Relaxed structures from a DFT study of an O vacancy near the interface of orthorhombic HfO2(100) on amorphous SiO2

They can include metastable forms and reference structures, such as a clean host or a free molecule. Learned potentials proposed many of the starting structures, and made any amorphous part.

A periodic cell (Hf100O347Si74, charge +2), relaxed in HSE06:
521
Lattice="11.312 11.2991 0 -11.2096 11.2991 0 0 0 25.829" pbc="T T T"
O -1.538 7.92 0.017
O 7.579 9.329 0.005
O -0.159 10.223 0.038
O 6.118 7.412 0.145
O -0.05 21.495 0.059
O -6.306 7.601 0.204
O -3.987 8.788 0.202
O 2.403 10.749 0.205
O -4.479 12.256 0.224
O 6.744 12.355 0.197
O 2.924 17.308 0.152
O -8.794 10.933 0.343
O 9.312 13.203 0.295
O -2.001 13.278 0.327
O 0.396 18.062 0.28
O 0.457 6.742 0.434
O 4.887 15.425 0.421
Hf -2.211 4.104 0.946
Hf -8.835 13.105 0.949
Hf -7.741 9.243 1.021
Hf 2.415 13.184 0.965
Hf -2.151 15.416 0.997
Hf 1.144 16.287 0.982
Hf 1.048 4.894 1.161
Hf -0.02 8.585 1.227
Hf -3.21 18.681 1.188
Hf -0.027 19.821 1.2
Hf 4.693 6.241 1.261
Hf 3.573 9.482 1.255
Hf -4.445 10.526 1.296
Hf 6.842 10.685 1.348
Hf 4.657 17.151 1.292
Hf -3.055 7.334 1.371
Hf -0.818 11.932 1.449
Hf 5.907 14.083 1.361
Hf 10.469 11.913 1.458
Hf -5.263 13.901 1.518
O -2.502 10.731 1.77
O -7.027 12.925 1.825
O 4.231 12.891 1.797
O -0.428 3.702 1.919
O -4.701 6.173 1.856
O 1.868 8.493 1.879
O 8.752 10.822 1.88
O -0.363 15.006 1.875
O -4.634 17.245 1.888
O 1.869 19.743 1.864
O 3.006 5.618 2.27
O -5.995 10.076 2.424
O 7.702 14.628 2.426
O 2.04 14.701 2.444
O 0.911 1.086 2.473
O 1.964 3.349 2.488
O 5.258 10.133 2.459
O 0.986 12.39 2.452
O -3.556 14.568 2.51
O -1.448 19.227 2.52
O -2.415 5.59 2.572
O -7.13 7.879 2.613
O -1.408 7.909 2.562
O 4.236 7.859 2.557
O -2.372 16.877 2.559
O 3.2 16.872 2.63
O -0.282 10.2 2.673
O -0.235 21.473 2.675
O 7.357 8.714 2.782
O -4.795 12.343 2.758
O 6.466 12.375 2.764
O -6.063 15.343 2.762
O -3.827 8.717 2.886
O 0.723 17.479 2.909
O 0.675 6.129 3.014
O -8.29 10.699 3.031
O 2.988 10.696 2.988
O 5.309 15.335 3.013
O -1.5 1.643 3.142
O -1.446 12.913 3.135
Hf -4.25 5.091 3.642
Hf 2.374 7.305 3.552
Hf -6.696 11.779 3.645
Hf 0.29 14.15 3.634
Hf 2.445 18.617 3.59
Hf 0.209 2.814 3.686
Hf -2.035 9.664 3.708
Hf 9.219 9.66 3.694
Hf 4.644 11.866 3.656
Hf -4.161 16.384 3.669
Hf 3.383 4.067 3.902
Hf -5.655 8.56 3.957
Hf 5.647 8.604 3.997
Hf -10.039 10.828 3.991
Hf 1.228 10.85 3.993
Hf 7.96 13.113 4.029
Hf 3.444 15.386 4.017
Hf -0.994 17.607 3.982
Hf -1.053 6.29 4.052
Hf -3.275 13.085 4.086
O 5.805 6.527 4.414
O -5.472 6.511 4.455
O 1.23 8.74 4.468
O -3.212 11.047 4.529
O 8.018 11.052 4.524
O -7.714 13.32 4.462
O 3.507 13.301 4.467
O -0.933 15.535 4.517
O 1.282 20.056 4.498
O -0.983 4.235 4.554
O 2.773 5.789 4.939
O -1.758 8.082 5.047
O -6.227 10.311 5.031
O 5.025 10.338 5.04
O 0.546 12.59 5.03
O -1.712 19.372 5.031
O 0.494 1.274 5.053
O -3.966 14.84 5.061
O 7.306 14.858 5.054
O 2.768 17.123 5.093
O 1.659 3.546 5.206
O -2.854 5.808 5.206
O -7.351 8.061 5.222
O 3.904 8.062 5.176
O -0.59 10.341 5.241
O 1.696 14.852 5.212
O -2.8 17.105 5.181
O -0.569 21.635 5.242
O -5.052 12.579 5.336
O 6.171 12.606 5.313
O -4.347 8.787 5.647
O 6.932 8.801 5.625
O -6.534 15.556 5.602
O 0.17 6.527 5.721
O -8.782 11.076 5.693
O 2.455 11.058 5.689
O 4.688 15.566 5.709
O 0.193 17.815 5.702
O -2.079 13.329 5.769
O 9.161 13.319 5.763
Hf 4.544 6.313 6.205
Hf -2.222 4.071 6.305
Hf 0.056 8.601 6.261
Hf -4.451 10.84 6.292
Hf 6.811 10.88 6.286
Hf -8.923 13.111 6.278
Hf 2.327 13.111 6.277
Hf -2.148 15.382 6.292
Hf 4.584 17.633 6.265
Hf 0.104 19.89 6.255
Hf 1.32 5.107 6.628
Hf -3.205 7.402 6.599
Hf -7.647 9.642 6.612
Hf 3.621 9.643 6.604
Hf -0.893 11.925 6.626
Hf 10.356 11.925 6.625
Hf -5.401 14.175 6.645
Hf 1.382 16.43 6.644
Hf -3.137 18.699 6.587
Hf 5.856 14.183 6.665
O -4.884 6.208 7.103
O 1.897 8.531 7.103
O -4.832 17.502 7.063
O 1.946 19.826 7.115
O -0.38 3.964 7.168
O -2.628 10.789 7.16
O 8.625 10.79 7.16
O 4.144 13.042 7.182
O -7.115 13.054 7.188
O -0.329 15.267 7.165
O 0.826 1.135 7.596
O 3.105 5.664 7.568
O -1.411 7.928 7.622
O -5.885 10.2 7.645
O 5.385 10.198 7.637
O 0.878 12.428 7.588
O -1.363 19.228 7.618
O -3.62 14.725 7.692
O 7.636 14.726 7.71
O 3.175 16.95 7.663
O -2.535 5.666 7.819
O -7.013 7.945 7.83
O 4.253 7.939 7.797
O -0.275 10.174 7.799
O -2.481 16.969 7.796
O -0.229 21.474 7.797
O 1.967 3.386 7.905
O 6.531 12.456 7.936
O 2.017 14.684 7.905
O -4.731 12.454 7.95
O 0.753 6.232 8.325
O -3.779 8.539 8.31
O 7.481 8.525 8.291
O 3.059 10.773 8.346
O 0.803 17.551 8.326
O -1.532 1.743 8.412
O -8.207 10.781 8.356
O -1.476 13.038 8.411
O 5.269 15.246 8.413
O -6.002 15.267 8.372
Hf 2.487 7.389 8.831
Hf 0.174 2.871 8.939
Hf -4.355 5.195 8.904
Hf -2.079 9.695 8.868
Hf 9.173 9.697 8.861
Hf -6.496 11.929 8.945
Hf 4.762 11.935 8.943
Hf 0.23 14.169 8.936
Hf -4.3 16.493 8.877
Hf 2.54 18.696 8.861
Hf -10.055 10.787 9.14
Hf 1.217 10.776 9.143
Hf -1.099 6.39 9.171
Hf -1.049 17.69 9.167
Hf 3.407 3.989 9.336
Hf -5.595 8.666 9.288
Hf 5.662 8.668 9.264
Hf -3.32 13.208 9.329
Hf 7.937 13.211 9.338
Hf 3.449 15.316 9.342
O 5.67 6.575 9.643
O 1.203 8.721 9.626
O 1.254 20.034 9.629
O -5.593 6.577 9.673
O -0.99 4.329 9.817
O -0.938 15.627 9.809
O -3.031 11.21 9.932
O 8.213 11.213 9.916
O -7.707 13.243 9.973
O 3.55 13.248 9.962
O 0.6 1.218 10.11
O 0.666 12.514 10.091
O 2.727 5.794 10.188
O -1.706 8.131 10.209
O -6.136 10.429 10.237
O 5.121 10.427 10.23
O 2.761 17.11 10.233
O -1.651 19.43 10.199
O -0.6 10.333 10.333
O -0.561 21.637 10.323
O -2.888 5.945 10.376
O -3.943 14.997 10.365
O 7.315 14.998 10.39
O -2.84 17.246 10.352
O -7.396 8.161 10.503
O 3.861 8.154 10.473
O 1.591 3.519 10.596
O -5.059 12.744 10.59
O 6.195 12.746 10.586
O 1.638 14.825 10.601
O -4.291 8.916 10.934
O 6.973 8.92 10.91
O 0 6.539 10.991
O -6.571 15.579 11.013
O 4.676 15.587 11.03
O 0.047 17.835 10.991
O -2.161 2.195 11.125
O -9.02 10.814 11.094
O 2.249 10.812 11.087
O -2.111 13.493 11.124
Hf 4.441 6.373 11.389
Hf 0.124 8.628 11.416
Hf 4.484 17.675 11.424
Hf 0.178 19.93 11.405
Hf -2.262 4.255 11.481
Hf -9.06 12.842 11.508
Hf 2.206 12.845 11.495
Hf -2.21 15.553 11.464
Hf -4.555 10.92 11.646
Hf 6.706 10.921 11.635
Hf -1.259 11.705 11.656
Hf 10.014 11.713 11.654
Hf 1.222 5.244 11.822
Hf -3.061 7.53 11.826
Hf 1.266 16.548 11.848
Hf -3.005 18.837 11.805
O -4.907 6.331 12.137
Hf -5.319 14.331 12.082
Hf 5.935 14.34 12.094
O -4.853 17.641 12.109
O 1.822 8.203 12.254
Hf -7.924 9.472 12.284
Hf 3.345 9.464 12.27
O 1.87 19.506 12.26
O -0.449 3.972 12.497
O 8.444 11.037 12.536
O -0.412 15.268 12.514
O 0.275 1.481 12.62
O -2.825 11.042 12.555
O 0.333 12.775 12.588
O 3.008 5.779 12.773
O 3.047 17.087 12.807
O -1.334 19.462 12.846
O -1.394 8.16 12.859
O -0.298 10.284 12.903
O -7.744 12.282 12.925
O 3.521 12.302 12.918
O -2.454 17.093 12.926
O -0.22 21.582 12.877
O -2.501 5.784 12.959
O -6.089 10.345 13.046
O 5.167 10.353 13.038
O -6.659 7.709 13.137
O 4.601 7.717 13.102
O -5.133 12.552 13.095
O 6.131 12.557 13.091
O 1.902 3.263 13.227
O 1.933 14.574 13.243
O -3.751 15.093 13.175
O 7.51 15.087 13.195
Si 0.286 2.876 13.416
Si 0.324 14.153 13.412
Si 6.081 7.205 13.522
O -3.993 8.239 13.518
O 7.267 8.249 13.495
O -6.674 14.699 13.54
Si -5.178 7.195 13.55
O 4.579 14.717 13.553
O 0.813 5.82 13.739
Si 4.831 11.804 13.745
Si -6.429 11.795 13.751
O 0.848 17.141 13.759
Si -0.937 9.252 13.998
Si -0.867 20.561 13.972
Si -3.452 5.132 14.126
O -8.529 9.843 14.15
O 2.724 9.841 14.132
Si -3.406 16.445 14.093
Si 3.169 3.489 14.349
Si 2.295 6.097 14.271
Si 2.327 17.413 14.303
Si 3.208 14.804 14.357
O -4.788 5.981 14.594
O -4.744 17.288 14.564
O 0.34 8.688 14.789
O 0.395 20.011 14.795
O -0.214 2.719 14.891
O -0.209 13.915 14.866
O 2.907 4.869 15.13
O 2.578 7.412 15.127
Si 1.912 8.891 15.135
O -2.05 9.604 15.117
O 9.224 9.632 15.068
O 2.938 16.176 15.152
O 2.608 18.725 15.171
Si 1.96 20.215 15.164
O -6.461 11.952 15.375
O 4.799 11.964 15.368
O -8.352 13.634 15.44
O 2.903 13.638 15.435
O -2.496 16.29 15.407
O -2.558 4.961 15.454
O -10.779 11.649 16.006
O 0.482 11.565 16.039
Si -0.189 1.815 16.231
Si -0.153 13.027 16.218
Si -7.113 13.114 16.334
Si 4.142 13.121 16.329
O -1.785 7.341 16.39
O -1.679 18.67 16.37
O -6.144 14.421 16.474
O 5.104 14.433 16.49
Si -2.05 8.928 16.607
O -1.695 12.817 16.649
O 9.572 12.911 16.627
Si -1.775 17.082 16.634
Si -1.965 20.263 16.556
Si -1.872 5.764 16.697
O -9.423 9.537 16.676
O 1.856 9.461 16.663
O -0.386 16.316 16.968
O -0.471 5.044 17.075
Si 0.667 21.785 17.148
Si 0.632 10.386 17.163
O 7.818 9.21 17.317
O 0.636 13.924 17.303
O -3.711 14.356 17.272
O 7.528 14.379 17.32
O 0.584 2.683 17.355
O -3.463 9.158 17.419
O -0.78 9.593 17.384
O -0.739 20.978 17.357
Si -5.172 14.871 17.683
Si 6.059 14.882 17.715
O -7.546 12.716 17.849
O 3.688 12.711 17.834
Si -2.512 13.483 17.868
Si 8.74 13.5 17.875
O -5.12 16.453 18.039
O -2.568 16.867 18.002
O -2.679 5.582 18.064
Si -0.123 15.137 18.063
O 6.101 16.46 18.106
Si -0.197 3.856 18.157
O -10.329 11.288 18.52
O 1.011 11.103 18.563
O -1.551 3.141 18.721
O 8.127 12.277 18.715
O -1.474 14.444 18.665
Si 7.147 8.953 18.785
O -3.155 12.32 18.768
Si -4.216 8.916 18.866
Si -3.875 17.121 18.868
Si -3.971 5.814 18.959
O -5.66 14.075 19.002
O 5.557 14.065 19.013
O 7.293 7.394 19.102
O -5.835 9.054 19.14
O 5.557 9.217 19.086
O -3.991 7.381 19.266
Si -6.955 13.166 19.309
Si 4.242 13.181 19.3
O 0.777 15.676 19.261
O 0.664 4.375 19.398
O 1.34 18.244 19.676
O 1.234 6.932 19.821
O 7.962 9.882 19.831
O -3.549 9.961 19.904
O -1.197 11.05 19.938
Si 0.374 10.884 20.026
Si -10.885 10.984 20.005
Si -2.748 11.352 19.986
Si 8.528 11.38 19.99
O -6.532 11.834 20.09
O 4.671 11.873 20.113
O 10.108 11.39 20.157
O 0.571 20.7 20.154
O 3.225 8.621 20.318
O -3.712 16.376 20.283
Si 1.236 16.764 20.324
O -3.822 5.054 20.371
Si 1.284 5.43 20.417
O -8.196 8.777 20.433
O -7.852 13.976 20.41
O 3.293 13.998 20.351
Si 4.812 8.856 20.495
O 0.71 9.399 20.495
Si -6.583 8.807 20.578
Si 1.59 19.558 20.591
O 2.833 5.146 20.749
Si 1.721 8.193 20.718
O 2.691 16.436 20.916
O -10.093 11.804 21.139
O 0.923 11.94 21.107
O 5.516 7.554 21.155
O 5.119 15.635 21.201
O -6.099 7.44 21.306
O 7.923 12.079 21.291
O -6.01 15.637 21.311
Si 3.664 3.942 21.405
O -3.037 12.138 21.351
Si 3.598 15.217 21.406
Si 6.629 15.898 21.65
Si -4.477 15.953 21.627
O 0.235 16.808 21.602
O -6.158 9.936 21.67
O 5.044 9.965 21.659
Si -6.479 11.507 21.676
Si 4.658 11.519 21.69
O 0.547 5.383 21.867
O 1.124 19.213 22.109
O 7.285 14.54 22.207
O -3.798 14.599 22.174
O 1.517 7.78 22.281
O 3.215 11.716 22.34
O -7.855 11.768 22.44
O -5.388 12.448 22.409
Si 7.221 12.95 22.411
Si -3.877 13.007 22.38
Si 1.654 12.026 22.526
O 5.693 12.432 22.534
Si -9.435 11.985 22.585
Si 5.775 7.165 22.694
O -4.449 17.177 22.703
O -4.761 5.76 22.782
Si -5.807 6.997 22.832
Si 0.503 17.874 22.793
O 3.338 3.771 22.999
Si 0.85 6.492 23.012
O 3.404 14.958 23.006
O 1.4 13.475 23.192
O 1.479 2.131 23.255
O 4.327 6.84 23.322
O 6.368 8.414 23.565
O -10.002 10.883 23.65
O 1.099 10.922 23.602
O 4.14 17.95 23.612
O -0.861 17.974 23.646
O -5.102 8.197 23.689
O -0.553 6.718 23.771
O 8.058 12.687 23.78
O -3.169 12.771 23.82
O 1.664 17.461 23.827
O 1.972 6.07 24.122
Si 2.557 14.159 24.131
Si 2.578 2.935 24.171
Si 3.46 6.468 24.613
Si 2.874 18.212 24.61
O 3.33 13.031 24.974
O -7.74 13.214 25.041
Si 6.217 8.782 25.114
O 2.73 19.748 25.109
Si -5.387 8.628 25.192
Si -10.135 11.04 25.232
Si 1.052 11.075 25.19
Si -1.07 17.664 25.231
Si -0.982 6.391 25.306
Si -3.391 13.208 25.316
Si 7.926 13.194 25.274
O 4.153 5.256 25.46
O 1.929 14.882 25.511
O 1.901 3.615 25.578
O -0.577 4.757 25.595
O -6.043 10.043 25.631
O 7.439 14.697 25.636
O -0.574 16.05 25.556
O 5.173 9.868 25.728
O -2.632 17.097 25.748
O 0.587 1.216 25.76
O -2.602 5.868 25.773
O 3.514 7.628 25.789
O 0.619 12.528 25.784
O -4.031 14.652 25.759
O -1.604 19.181 25.807
